First-principles data

r²SCAN+rVV10 gives a surface W atom (bonded to H and 10 W, and to Si of the adsorbate; level with the adsorbate-free surface's top heavy atom) beside reacted SiH2Cl2 (split into SiH2 (on W) and 2 × Cl (on W)) on bare W(110) slab (coverage 0.88 per nm²) (remark: other products may be lower) a W-H bond distance of 1.83 Å, a smallest bond length d(W–W) of 2.70 Å, a d_max(W–W) of 3.27 Å and a surface–adsorbate W–Si bond length of 2.46 Å.